According to r2SCAN, La<sub>2</sub>NiAl (space group R3m) has an orbital-resolved DOS at E<sub>F</sub> for La 5d (eV⁻¹ per La atom) of 1.12, an orbital-resolved DOS at E<sub>F</sub> for La 4f (eV⁻¹ per La atom) of 0.14, an orbital-resolved DOS at E<sub>F</sub> for Ni 3d (eV⁻¹ per Ni atom) of 0.58 and an orbital-resolved DOS at E<sub>F</sub> for Al 3p (eV⁻¹ per Al atom) of 0.54.

At the r2SCAN level, SrReON2 (space group P1) shows an orbital-resolved DOS at E<sub>F</sub> for Sr 4d (eV⁻¹ per Sr atom) of 0.034, an orbital-resolved DOS at E<sub>F</sub> for Re 5d (eV⁻¹ per Re atom) of 0.45, an orbital-resolved DOS at E<sub>F</sub> for O 2p (eV⁻¹ per O atom) of 0.065 and an orbital-resolved DOS at E<sub>F</sub> for N 2p (eV⁻¹ per N atom) of 0.13.

At the r2SCAN+U level, BaTb<sub>2</sub>Mn<sub>2</sub>O<sub>7</sub> (space group C2/m) shows an orbital-resolved DOS at E<sub>F</sub> for Ba 5d (eV⁻¹ per Ba atom) of 0.003, an orbital-resolved DOS at E<sub>F</sub> for Tb 5d (eV⁻¹ per Tb atom) of 0.009, an orbital-resolved DOS at E<sub>F</sub> for Mn 3d (eV⁻¹ per Mn atom) of 0.25 and an orbital-resolved DOS at E<sub>F</sub> for O 2p (eV⁻¹ per O atom) of 0.066.

At the r2SCAN+rVV10 level, La<sub>4</sub>Sb<sub>2</sub>AsSe (space group P2/m) shows an orbital-resolved DOS at E<sub>F</sub> for Se 4p (eV⁻¹ per Se atom) of 0.039.

According to r2SCAN, Dy<sub>6</sub>Ni<sub>2</sub>Ga (space group Immm) has an orbital-resolved DOS at E<sub>F</sub> for Dy 5d (eV⁻¹ per Dy atom) of 0.86, an orbital-resolved DOS at E<sub>F</sub> for Ni 3d (eV⁻¹ per Ni atom) of 0.36, an orbital-resolved DOS at E<sub>F</sub> for Ga 4s (eV⁻¹ per Ga atom) of 0.040 and an orbital-resolved DOS at E<sub>F</sub> for Ga 4p (eV⁻¹ per Ga atom) of 0.32.

According to r2SCAN, VMoB (space group Pnma) has an orbital-resolved DOS at E<sub>F</sub> for V 3d (eV⁻¹ per V atom) of 0.48, an orbital-resolved DOS at E<sub>F</sub> for Mo 4d (eV⁻¹ per Mo atom) of 0.42 and an orbital-resolved DOS at E<sub>F</sub> for B 2p (eV⁻¹ per B atom) of 0.055.

At the r2SCAN level, Ca<sub>2</sub>NiIrSn<sub>2</sub> (space group Ibam) shows an orbital-resolved DOS at E<sub>F</sub> for Ca 3d (eV⁻¹ per Ca atom) of 0.44, an orbital-resolved DOS at E<sub>F</sub> for Ni 3d (eV⁻¹ per Ni atom) of 0.79, an orbital-resolved DOS at E<sub>F</sub> for Ir 5d (eV⁻¹ per Ir atom) of 0.58, an orbital-resolved DOS at E<sub>F</sub> for Sn 5s (eV⁻¹ per Sn atom) of 0.021 and an orbital-resolved DOS at E<sub>F</sub> for Sn 5p (eV⁻¹ per Sn atom) of 0.53.

At the r2SCAN level, Zr<sub>5</sub>Fe<sub>6</sub>Al (space group Immm) shows an orbital-resolved DOS at E<sub>F</sub> for Zr 4d (eV⁻¹ per Zr atom) of 0.50, an orbital-resolved DOS at E<sub>F</sub> for Fe 3d (eV⁻¹ per Fe atom) of 0.80 and an orbital-resolved DOS at E<sub>F</sub> for Al 3p (eV⁻¹ per Al atom) of 0.42.

According to r2SCAN, CuAu<sub>3</sub>In (space group Pmmn) has an orbital-resolved DOS at E<sub>F</sub> for Cu 3d (eV⁻¹ per Cu atom) of 0.12, an orbital-resolved DOS at E<sub>F</sub> for Au 5d (eV⁻¹ per Au atom) of 0.11, an orbital-resolved DOS at E<sub>F</sub> for In 5s (eV⁻¹ per In atom) of 0.13 and an orbital-resolved DOS at E<sub>F</sub> for In 5p (eV⁻¹ per In atom) of 0.48.

According to r2SCAN, WC-type VN (space group P-6m2) has an orbital-resolved DOS at E<sub>F</sub> for V 3d (eV⁻¹ per V atom) of 0.19 and an orbital-resolved DOS at E<sub>F</sub> for N 2p (eV⁻¹ per N atom) of 0.013.

According to r2SCAN, Nb<sub>2</sub>NiIr<sub>5</sub> (space group Amm2) has an orbital-resolved DOS at E<sub>F</sub> for Nb 4d (eV⁻¹ per Nb atom) of 0.20, an orbital-resolved DOS at E<sub>F</sub> for Ni 3d (eV⁻¹ per Ni atom) of 0.86 and an orbital-resolved DOS at E<sub>F</sub> for Ir 5d (eV⁻¹ per Ir atom) of 0.49.

According to r2SCAN, YHfCo2 (space group P4/mmm) has an orbital-resolved DOS at E<sub>F</sub> for Y 4d (eV⁻¹ per Y atom) of 0.40, an orbital-resolved DOS at E<sub>F</sub> for Hf 5d (eV⁻¹ per Hf atom) of 0.41 and an orbital-resolved DOS at E<sub>F</sub> for Co 3d (eV⁻¹ per Co atom) of 0.19.

According to r2SCAN, Nb<sub>4</sub>MoRh<sub>5</sub> (space group Pmmm) has an orbital-resolved DOS at E<sub>F</sub> for Nb 4d (eV⁻¹ per Nb atom) of 1.01, an orbital-resolved DOS at E<sub>F</sub> for Mo 4d (eV⁻¹ per Mo atom) of 0.88 and an orbital-resolved DOS at E<sub>F</sub> for Rh 4d (eV⁻¹ per Rh atom) of 0.44.

According to r2SCAN, Zr<sub>6</sub>CrSn<sub>2</sub> (space group P-62m) has an orbital-resolved DOS at E<sub>F</sub> for Zr 4d (eV⁻¹ per Zr atom) of 0.81, an orbital-resolved DOS at E<sub>F</sub> for Cr 3d (eV⁻¹ per Cr atom) of 0.41, an orbital-resolved DOS at E<sub>F</sub> for Sn 5s (eV⁻¹ per Sn atom) of 0.008 and an orbital-resolved DOS at E<sub>F</sub> for Sn 5p (eV⁻¹ per Sn atom) of 0.17.

At the r2SCAN+rVV10 level, PtIrTe3 (space group R-3m) shows an orbital-resolved DOS at E<sub>F</sub> for Pt 5d (eV⁻¹ per Pt atom) of 0.23, an orbital-resolved DOS at E<sub>F</sub> for Ir 5d (eV⁻¹ per Ir atom) of 0.46, an orbital-resolved DOS at E<sub>F</sub> for Te 5s (eV⁻¹ per Te atom) of 0.018 and an orbital-resolved DOS at E<sub>F</sub> for Te 5p (eV⁻¹ per Te atom) of 0.58.

At the r2SCAN level, Fe<sub>2</sub>AlSi (space group Fm-3m) shows an orbital-resolved DOS at E<sub>F</sub> for Fe 3d (eV⁻¹ per Fe atom) of 1.10, an orbital-resolved DOS at E<sub>F</sub> for Al 3p (eV⁻¹ per Al atom) of 0.10 and an orbital-resolved DOS at E<sub>F</sub> for Si 3p (eV⁻¹ per Si atom) of 0.082.